Simulation summary

BaLu2Te4 [Pnma, #62], 600 K | r²SCAN+rVV10 | frequency at which the normalised accumulated lattice thermal conductivity for 100 nm crystallites reaches 50%: 36 cm^-1 | frequency at which the normalised accumulated lattice thermal conductivity for 100 nm crystallites reaches 90%: 85 cm^-1
Be3Mn4O12SeSi3 [P-43n, #218], 300 K | r²SCAN+U | frequency at which the normalised accumulated lattice thermal conductivity for 100 nm crystallites reaches 50%: 72 cm^-1 | frequency at which the normalised accumulated lattice thermal conductivity for 100 nm crystallites reaches 90%: 201 cm^-1
BCuSe2 [Pna2_1, #33], 300 K | r²SCAN | frequency at which the normalised accumulated lattice thermal conductivity for 100 nm crystallites reaches 50%: 55 cm^-1 | frequency at which the normalised accumulated lattice thermal conductivity for 100 nm crystallites reaches 90%: 166 cm^-1
Co2SiO4 [Pnma], at 600 K | r²SCAN+U | frequency at which the normalised accumulated lattice thermal conductivity for 100 nm crystallites reaches 50%: 87 cm^-1 | frequency at which the normalised accumulated lattice thermal conductivity for 100 nm crystallites reaches 90%: 269 cm^-1
MgO3V [Cmcm, #63], 300 K | r²SCAN+U | frequency at which the normalised accumulated lattice thermal conductivity for 100 nm crystallites reaches 50%: 105 cm^-1 | frequency at which the normalised accumulated lattice thermal conductivity for 100 nm crystallites reaches 90%: 476 cm^-1
Rh2O3(II)-type iron(III) oxide, 300 K | r²SCAN+U | frequency at which the normalised accumulated lattice thermal conductivity for 100 nm crystallites reaches 50%: 107 cm^-1 | frequency at which the normalised accumulated lattice thermal conductivity for 100 nm crystallites reaches 90%: 256 cm^-1
Ac2SiI2 [R-3m], at 300 K | r²SCAN+rVV10 | frequency at which the normalised accumulated lattice thermal conductivity for 100 nm crystallites reaches 50%: 40 cm^-1 | frequency at which the normalised accumulated lattice thermal conductivity for 100 nm crystallites reaches 90%: 98 cm^-1
In4O12Sn3 [P1, #1], 600 K | r²SCAN | frequency at which the normalised accumulated lattice thermal conductivity for 100 nm crystallites reaches 50%: 55 cm^-1 | frequency at which the normalised accumulated lattice thermal conductivity for 100 nm crystallites reaches 90%: 234 cm^-1
ZnMnTi2O6 [R3], at 300 K | r²SCAN+U | frequency at which the normalised accumulated lattice thermal conductivity for 100 nm crystallites reaches 50%: 89 cm^-1 | frequency at which the normalised accumulated lattice thermal conductivity for 100 nm crystallites reaches 90%: 291 cm^-1
BaMn2O3 [Immm, #71], 300 K | r²SCAN+U | frequency at which the normalised accumulated lattice thermal conductivity for 100 nm crystallites reaches 50%: 88 cm^-1 | frequency at which the normalised accumulated lattice thermal conductivity for 100 nm crystallites reaches 90%: 300 cm^-1
ordered BaI1.5Br0.5 [C2/m, #12], 300 K | r²SCAN+rVV10 | frequency at which the normalised accumulated lattice thermal conductivity for 100 nm crystallites reaches 50%: 21 cm^-1 | frequency at which the normalised accumulated lattice thermal conductivity for 100 nm crystallites reaches 90%: 53 cm^-1
O12Sb5Y [R-3m, #166], 300 K | r²SCAN | frequency at which the normalised accumulated lattice thermal conductivity for 100 nm crystallites reaches 50%: 106 cm^-1 | frequency at which the normalised accumulated lattice thermal conductivity for 100 nm crystallites reaches 90%: 644 cm^-1